formula, system, method, off-center displacement of Co [Å]
B3 AlAs, "Co incorporated on the Al sublattice, defect charge -1, spin magnetic moment 3 μB", r²SCAN, 0.00